Computed values

| Crystal | Symmetry | System | measured | Theory | Remark | Result |
|---|---|---|---|---|---|---|
| Ga3AlP3Sb | R3m | - | - | HISS+SOC | - | effective mass of electrons 0.17 m_0 |
| NiCoS2 (nickel cobalt sulfide) | #115 | under uniaxial strain of +1.5% in the [100] direction, other dimensions fixed | - | mBEEF | - | net magnetization 0.08 Bohr magnetons per atom |
| TiNbIn2 | P4/mmm | - | - | DFT (PBEsol) | - | atomic volume 18.6 Å³ per atom |
| NaPbSb | F-43m | - | - | BEEF-vdW | without LO-TO splitting | highest optical phonon frequency at Γ 157 cm⁻¹ |
| cubic titanium trialuminide | - | - | - | revTPSS | - | density of states within about 0.2 eV of the Fermi energy 0.580 states/eV per atom; mean Fermi velocity ⟨vF⟩ 5.236 10⁵ m/s |
| Ba2BiBr (barium bismuth bromide) | #12 | - | - | r2SCAN meta-GGA | - | highest Gamma-point phonon wavenumber of the calculated cell 103.5 cm⁻¹ |
| Al3BP3Sb | Amm2 | - | - | r2SCAN meta-GGA | - | effective mass of electrons 0.37 m_0 |
| CsYBiH | P3m1 | - | - | HSE06 hybrid DFT | - | calculated band gap 2.48 eV |
| Cs2MgBrClI2 | #71 | - | - | r2SCAN meta-GGA | - | atomic volume 39.1 Å³ per atom |
| tetragonal barium dioxide | #139 | - | refractive index 1.775 (at 589 nm, middle principal value) | HSE06+BSE | - | binding energy of the first direct exciton 0.747 eV; real part of the complex refractive index at 589 nm with excitonic effects 1.922 |
| BiGaO2S | P4mm | - | - | BEEF-vdW | - | θD from the mean sound velocity 310.2 K |
| B3 beryllium telluride | - | - | smallest direct gap 4.1 eV (zinc blende, 300 K, optical reflection) | vdW-DF3-opt1 | - | calculated lowest direct band-gap energy E_dir 3.638 eV |
| Mg3Zn4O7 | R3m | - | - | r2SCAN meta-GGA | - | lattice parameter a 3.225 Å; cell length c 55.09 Å; ρ_calc 4.481 g/cc; average distance from each atom to its closest neighbor 1.969 Å; shortest center-to-vertex distance in the Mg coordination polyhedron 1.962 Å; d_max from Mg to its first coordination shell 1.978 Å |
| barium metatantalate | #123 | - | - | r2SCAN meta-GGA | - | atomic volume 14.1 Å³ per atom |
| α-ThSi2-type lanthanum disilicide | - | - | - | r2SCAN meta-GGA | without LO-TO splitting | highest optical phonon frequency at Γ 418 cm⁻¹ |
| PbHg2MgS4 (lead mercury magnesium sulfide) | #82 | - | - | PET-MAD-S 1.6 (machine-learned potential) | - | elastic modulus C11 56.76 GPa; elastic modulus C12 47.15 GPa; elastic modulus C13 47.56 GPa; elastic modulus C33 59.64 GPa; elastic modulus C44 -3.63 GPa; highest Gamma-point phonon wavenumber of the calculated cell 319.8 cm⁻¹ |